Relaxed structures from a DFT study of these cases:
- a Si dangling bond (backed by one Ge, one O and one Si) with P in place of the Si near the interface of HfO2/SiO2 on Si0.5Ge0.5(001) strained to Si
- a Si dangling bond (backed by one Ge, one O and one Si) near the interface of HfO2/SiO2 on Si0.5Ge0.5(001) strained to Si

They can include metastable forms and reference structures, such as a clean host or a free molecule. Learned potentials proposed many of the starting structures, and made any amorphous part.

A periodic cell (Ge40H3Hf33O130PSi81), relaxed in HSE06:
288
Lattice="10.8885 0 0 0 10.8885 0 1.0953 -0.3708 38.3968" pbc="T T T"
O 2.86 2.701 0.04
O 8.282 8.132 0.092
P 4.094 9.496 0.109
Si 4.03 3.83 0.18
Si 9.448 9.259 0.157
Si 1.629 1.665 0.278
Si 1.993 7.083 0.268
Si 7.481 1.799 0.441
Si 7.167 6.986 0.353
Si 9.112 3.601 0.458
Si 0.194 8.094 1.446
Si 2.884 -0.01 1.499
Ge 5.521 8.254 1.535
Si 8.466 0.033 1.58
Si 5.642 2.729 1.558
Si 3.016 5.472 1.576
Ge 0.08 2.749 1.669
Si 8.279 5.409 1.681
Si 4.253 1.345 2.909
Si 9.747 6.771 2.933
Ge 1.533 9.49 2.897
Ge 6.99 9.597 2.938
Ge 1.536 4.176 2.969
Ge 4.291 6.825 3.041
Ge 9.74 1.304 3.118
Ge 6.92 4.076 3.072
Si 2.903 2.72 4.288
Si 8.365 8.152 4.281
Si 5.573 0.01 4.357
Si 8.349 2.724 4.423
Si 0.152 5.468 4.402
Si 2.902 8.201 4.374
Ge 5.624 5.473 4.5
Ge 0.249 10.824 4.454
Ge 6.97 1.345 5.765
Ge 1.606 1.397 5.804
Ge 4.173 4.07 5.79
Si 9.711 4.084 5.793
Ge 1.549 6.821 5.764
Ge 7.058 6.865 5.826
Si 4.259 9.535 5.78
Ge 9.657 9.486 5.782
Si 2.944 0.007 7.192
Si 8.345 0.011 7.17
Ge 5.603 2.726 7.182
Si 11.048 2.72 7.184
Si 8.386 5.438 7.196
Si 2.888 5.482 7.192
Ge 11.054 8.147 7.21
Si 5.605 8.185 7.19
Ge 4.257 1.372 8.633
Si 9.688 1.353 8.563
Ge 1.544 4.099 8.571
Ge 6.987 4.103 8.598
Si 4.263 6.802 8.575
Ge 1.554 9.548 8.595
Ge 7.012 9.532 8.582
Ge 9.686 6.793 8.652
Ge 5.671 0.018 10.033
Si 10.993 -0.024 9.957
Si 8.336 2.69 9.963
Si 2.937 2.803 9.992
Si 5.585 5.446 9.986
Si 2.939 8.166 9.965
Si 8.348 8.193 10.031
Ge 11.075 5.428 10.057
Ge 1.538 1.363 11.229
Si 4.291 4.113 11.441
Ge 9.615 4.059 11.405
Ge 6.96 6.802 11.382
Ge 1.587 6.851 11.42
Ge 4.292 9.508 11.403
Si 9.678 9.538 11.437
Ge 7.03 1.386 11.495
Si 2.919 0.083 12.635
Ge 11.038 2.63 12.7
Si 2.974 5.511 12.813
Si 8.294 5.464 12.806
Si 11.048 8.186 12.793
Si 8.333 -0.057 12.906
Si 5.613 2.744 12.867
Ge 5.662 8.166 12.904
Ge 1.547 4.072 14.001
Ge 1.612 9.605 14.028
Si 4.236 1.31 14.143
Si 9.684 6.818 14.15
Ge 9.737 1.279 14.253
Ge 6.957 4.121 14.299
Ge 4.204 6.875 14.376
Ge 7.028 9.515 14.466
Si 10.887 5.218 15.329
Si 2.634 2.509 15.361
Si 0.545 0.189 15.507
Si 8.691 2.978 15.481
Si 3.265 8.792 15.517
Si 5.051 10.437 15.497
Si 5.846 5.769 15.65
Si 8.259 7.828 15.761
O 1.561 1.401 15.899
O 9.803 4.108 15.922
O 7.056 6.777 16.069
H 0.741 5.863 16.431
O 3.086 3.296 16.709
O 8.156 2.223 16.823
H 5.292 0.028 16.888
O 11.219 10.277 16.921
O 2.508 8.693 16.997
O 5.144 5.407 17.069
O 8.956 8.058 17.239
Si 1.308 9.376 17.869
Si 7.88 2.725 18.333
Si 2.609 3.369 18.254
O 6.491 3.55 18.263
O 10.068 5.911 18.325
O 1.092 3.979 18.37
Si 5.327 4.645 18.469
Si 9.822 7.5 18.505
O 11.255 8.244 18.533
O 9.253 3.475 18.797
O 2.683 1.89 18.874
O 3.836 4.196 18.946
Si 10.533 4.488 18.961
O 1.988 10.254 19.043
O 7.499 1.496 19.282
O 5.942 5.577 19.639
Si 2.089 0.766 19.852
O 9.047 7.758 19.936
O 0.589 1.278 20.223
O 6.694 10.082 20.3
O 10.752 4.712 20.533
Si 7.561 0.551 20.576
O 9.154 0.263 20.775
Si 6.407 5.193 21.144
O 2.962 0.612 21.194
Si 10.414 1.039 21.387
O 7.85 4.54 21.409
Si 9.23 7.994 21.535
Hf 6.028 8.805 21.627
O 5.308 4.166 21.781
O 6.405 6.667 21.839
O 10.395 8.947 21.926
O 7.099 1.219 21.962
O 3.284 5.774 22.003
Hf 9.744 4.473 22.148
O 10.059 2.421 22.23
O 4.184 8.244 22.21
O 9.344 6.581 22.381
O 7.887 8.567 22.357
O 2.877 3.167 22.512
Si 3.916 4.384 22.535
O 1.59 7.715 22.481
O 11.064 0.285 22.666
Si 3.05 7.204 22.703
O 5.448 10.27 22.906
Hf 3.165 1.052 23.109
O 11.306 4.818 23.476
Hf 0.728 9.245 23.453
O 2.623 9.973 23.608
Hf 7.612 6.649 23.653
Hf 6.609 0.863 23.853
O 4.921 1.952 23.903
O 1.61 1.832 24.05
O 3.87 4.618 24.187
O 6.502 5.026 24.157
Hf 10.465 1.555 24.283
O 8.434 1.998 24.332
O 8.885 4.881 24.271
O 3.383 7.228 24.375
O 5.914 7.625 24.374
Hf 1.871 3.843 24.506
Hf 4.475 9.209 24.454
O 11.494 7.841 24.988
Hf 10.457 6.045 25.059
O 8.762 7.454 25.109
O 10.67 10.623 25.064
O 6.25 10.171 25.223
Hf 7.53 3.623 25.344
Hf 5.075 5.935 25.322
O 3.742 0.346 25.392
O 11.034 3.079 25.589
O 1.408 5.498 25.784
O 6.605 1.693 25.856
Hf 4.569 2.204 26.036
O 2.744 3.018 26.221
O 5.616 4.023 26.262
Hf 2.188 7.33 26.34
O 3.74 8.789 26.353
O 6.732 6.282 26.659
O 3.787 6.042 26.839
O 8.642 9.779 26.85
O 9.82 6.01 26.935
Hf 6.858 -0.232 27.083
Hf 8.336 7.593 27.11
Hf 10.561 10.439 27.118
O 1.49 0.785 27.185
O 8.019 3.767 27.238
O 1.313 9.132 27.201
Hf 3.052 10.484 27.238
O 9.963 1.468 27.372
Hf 0.971 2.723 27.491
O 4.724 0.91 27.674
O 6.54 8.835 27.887
Hf 6.545 4.93 28.227
O 1.974 6.913 28.396
O 10.008 7.945 28.351
O 7.294 1.153 28.509
O 10.419 3.926 28.531
O 2.276 3.799 28.65
Hf 8.907 2.51 28.707
O 4.944 3.693 28.799
Hf 3.412 5.482 28.824
O 8.06 6.185 28.874
Hf 9.992 5.87 29.077
O 5.253 6.409 29.174
O 2.804 9.73 29.2
O 10.657 10.339 29.197
Hf 0.865 8.521 29.307
Hf 5.631 1.895 29.532
O 0.958 1.881 29.686
O 7.333 3.477 29.738
Hf 5.808 8.345 29.717
O 5.442 10.497 29.973
O 3.767 1.521 30.225
O 11.099 6.947 30.442
Hf 2.392 2.984 30.533
O 9.303 1.88 30.594
O 2.931 5.118 30.707
O 7.419 8.223 30.701
Hf 3.647 10.38 30.846
Hf 10.929 0.496 30.91
O 9.582 4.655 31.092
O 4.452 8.494 31.217
O 0.937 9.367 31.213
O 5.891 2.504 31.575
Hf 7.967 3.248 31.728
O 1.982 0.859 31.925
O 1.106 3.696 31.996
Si 10.625 4.501 32.304
Si 7.755 8.416 32.266
O 3.55 3.4 32.391
O 7.111 4.928 32.416
O 9.213 7.855 32.527
Hf 11.202 7.873 32.475
O 9.919 0.105 32.603
O 2.441 7.224 32.587
O 7.506 9.96 32.643
Si 4.867 2.608 32.844
Hf 2.559 5.199 32.794
O 11.284 5.819 32.948
O 7.855 1.713 32.959
O 3.253 9.851 33.013
O 6.55 7.598 33.081
O 4.286 1.13 33.207
Si 8.451 0.254 33.252
Si 2.78 0.482 33.313
O 4.774 5.965 33.274
Hf 4.104 7.968 33.281
O 9.825 3.585 33.413
Si 6.421 5.949 33.422
O 5.458 3.316 34.188
O 11.222 8.712 34.273
O 1.953 0.78 34.627
O 2.495 5.233 34.756
O 7.23 5.849 34.833
O 8.302 0.067 34.872
Si 10.027 3.425 35.072
O 3.466 7.653 35.138
O 11.548 2.868 35.431
O 8.83 2.496 35.589
O 9.67 4.901 35.61
O 9.307 7.449 35.589
O 3.517 2.521 35.669
Si 5.141 2.781 35.712
Si 10.796 8.133 35.708
O 6.233 1.564 35.83
Si 1.993 1.93 35.778
Si 8.526 6.05 35.801
Si 2.504 6.489 35.768
Si 7.842 1.236 35.883
O 11.882 6.994 36.07
O 5.463 3.764 36.975
O 10.833 9.2 36.962
O 1.922 1.202 37.222
O 2.956 5.951 37.234
O 7.899 5.972 37.295
O 8.161 0.783 37.388
H 10.668 3.644 37.517
O 4.022 8.009 38.273
